Computed values

According to the learned potential PET-MAD, POCl5 (P2_1/m, #11) has an energy of the lowest-lying other structure found minus that of the crystal (machine-learning interatomic potential at its own optimised geometries) of 4 meV atom⁻¹.
According to r²SCANh, VOF (vanadium(III) oxyfluoride) (Pna2_1, #33) has a magnetic moment per atom of 0.7 Bohr magnetons per atom.
At the r²SCAN+rVV10 level, Co3Mo3Nb (P-6m2, #187) shows a mass per unit volume of 9.71 g/cm^3, a cohesion energy of 5.63 eV per atom and a density of states at the Fermi level of 0.681 per eV per atom.
At the AFQMC on cohesion (against r²SCAN) level, KH (Fm-3m) shows a cohesive energy correction ΔE_coh from AFQMC of 0.01 eV per atom.
At the r²SCAN level, FeV3S6 (P6322) shows a mass per unit volume of 4.09 g/cm^3, a decomposition energy (negative if stable) of 59 meV atom⁻¹, a cohesion energy of 4.65 eV per atom and a density of states at the Fermi level of 0.41 per eV per atom.
According to optB86b-vdW, ordered Ta0.5Nb0.5S2 (Pm, #6) has a formation energy per atom of -1.1 eV per atom.
According to GGA-PBE, CsMgAs (P4/nmm) has a formation energy per atom of -0.7 eV per atom.
At the r²SCAN level, ScPtGa4 (Cmcm) (no spin) shows a formation energy per atom of -0.6 eV per atom.
According to r²SCAN, Ti5GeTe2 (I4/mcm, #140) has a bulk modulus B of 128 GPa.
According to r²SCAN+rVV10, HfLu2Se4S (C2/m, #12) has a magnetic moment per atom of 0.0 Bohr magnetons per atom.
At the r²SCAN with spin-orbit coupling in second variation level, MnPdAs (Pnma) shows a MCA constant K at the r²SCAN level of 0.26 MJ/m³, a magnetic anisotropy energy (MAE) per magnetic atom calculated with the r²SCAN functional of 0.078 meV and an orbital moment m_L of the most magnetic atom calculated with r²SCAN of 0.003 Bohr magnetons.
According to r²SCAN+U+rVV10, CrNaCl3 (I4/mcm, #140) has a magnetic moment per atom of 0.0 Bohr magnetons per atom.
At the r²SCAN+rVV10 level, ordered Bi2Te1.5Se1.5 (R3m, #160) shows a mass per unit volume of 7.56 g/cm^3, a decomposition energy (negative if stable) of 1 meV atom⁻¹ and a cohesion energy of 2.95 eV per atom.
At the r²SCAN level, Ba(ClO3)2 (barium chlorate) (Fdd2, #43) shows a computed minimum direct band gap of 5.99 eV.
According to r²SCAN+rVV10, RbLiSe (P4/nmm) has a computed band-gap energy of 3.0 eV.
At the GGA-PBE level, CaLaAsTe (P21/m) shows a magnetic moment per atom of 0.0 Bohr magnetons per atom.
At the r²SCAN level, Be4SiN4 (P6_3mc, #186) shows a computed band-gap energy of 2.7 eV.
According to r²SCAN+U, VCoCuBa3O8 (Cm, #8) has a magnetic moment per atom of 0.2 Bohr magnetons per atom.
According to r²SCAN, Sn2Ga3Zn3Ni8 (Pm-3m, #221) (NSP calculation) has a formation energy per atom of -0.2 eV per atom.
At the r²SCAN level, β-Ni2ThP2 shows a bulk modulus B of 167 GPa.
According to r²SCAN+U, CoTl3Cl6 (P2_1/c, #14) has a maximum local moment m_max of 2.59 Bohr magnetons, a saturation magnetization of 0.09 T, an abs((N_↑ − N_↓)/(N_↑ + N_↓)) at E_F of 61 % and a lowest energy among non-FM spin configurations, referenced to FM of 25 meV per magnetic atom.
According to r²SCAN, CuHg2InSe4 (I-42m) has a computed band-gap energy of 0.0 eV.
At the r²SCAN+rVV10 level, PdK4Se5 (Pmma, #51) shows a formation energy per atom of -1.0 eV per atom.
At the r²SCAN level, RbSrNb2O6 (P4/mmm) shows a cell volume per atom of 13 Å^3/atom.
According to GGA-PBEsol, LiGeBO4 (I-4) has a magnetic moment per atom of 0.0 Bohr magnetons per atom.
According to HSE, cotunnite-type barium bromide chloride has a magnetic moment per atom of 0.0 Bohr magnetons per atom.
According to GGA-PBE, Rb3FeS3 (P-62m) has a maximum local moment m_max of 2.95 Bohr magnetons, a saturation magnetization of 0.20 T, an abs((N_↑ − N_↓)/(N_↑ + N_↓)) at E_F of 65 % and a lowest energy among non-FM spin configurations, referenced to FM of 11 meV per magnetic atom.
At the r²SCAN level, Fe3Br6Cl2 (P1, #1) shows a maximum local moment m_max of 3.66 Bohr magnetons, a saturation magnetization of 0.22 T and a lowest energy among non-FM spin configurations, referenced to FM of -76 meV per magnetic atom.
At the r²SCAN+D4 level, iodide of Millon's base (Hg2NI) shows a formation energy per atom of 0.2 eV per atom.
At the r²SCAN level, AlCdCsTe3 (P1, #1) shows a cell volume per atom of 38 Å^3/atom.
According to r²SCAN, Mn2AcGeN (Cmcm, #63) has a computed minimum direct band gap of 0.22 eV.
According to r²SCAN+rVV10, AgLiS (F-43m, #216) has a mass per unit volume of 4.63 g/cm^3, a decomposition energy (negative if stable) of 50 meV atom⁻¹ and a cohesion energy of 3.38 eV per atom.